With r2SCAN+U, we obtain for trigonal TmCrTeO₆ [P3̄1c] an average net Bader charge per Tm atom of 2.32 e, an average net Bader charge per Cr atom of 1.89 e, an average net Bader charge per Te atom of 3.44 e and an average net Bader charge per O atom of -1.28 e.
With r2SCAN+rVV10, we obtain for orthorhombic C₁₀H₆OS₂ [P2₁2₁2₁] an average net Bader charge per C atom of 0.00 e, an average net Bader charge per H atom of 0.10 e, an average net Bader charge per O atom of -1.16 e and an average net Bader charge per S atom of 0.29 e.
Calculations on Pr3Os4Ge13 [Pm-3n] with DFT (r2SCAN) yield an average net Bader charge per Pr atom of 1.61 e, an average net Bader charge per Os atom of -0.93 e and an average net Bader charge per Ge atom of -0.08 e.
Calculations on triclinic NpSe₄Br₆ [P1̄] with r2SCAN+rVV10 yield an average net Bader charge per Np atom of 2.13 e, an average net Bader charge per Se atom of 0.27 e and an average net Bader charge per Br atom of -0.54 e.
Calculations on Mg6Ir [Cmcm] with DFT (r2SCAN) yield an average net Bader charge per Ir atom of -5.88 e.
With DFT (r2SCAN), we obtain for hexagonal Sc₆AlAs₂ [P6̄2m] an average net Bader charge per Sc atom of 1.22 e, an average net Bader charge per Al atom of -2.85 e and an average net Bader charge per As atom of -2.22 e.
With r2SCAN+rVV10, we obtain for C18H14N2 [C2/c] an average net Bader charge per C atom of 0.09 e, an average net Bader charge per H atom of 0.07 e and an average net Bader charge per N atom of -1.26 e.
With DFT (r2SCAN), we obtain for tetragonal NbNi₆In [P4/mmm] an average net Bader charge per Nb atom of 1.28 e, an average net Bader charge per Ni atom of -0.30 e and an average net Bader charge per In atom of 0.53 e.